Computed values

* gaseous CoBr(CO), name: bromo(carbonyl)cobalt: ωB97X-D3(BJ) r(Co-Br) 2.278 Å, r(Co-C) 1.826 Å, ∠Br–Co–C 180 °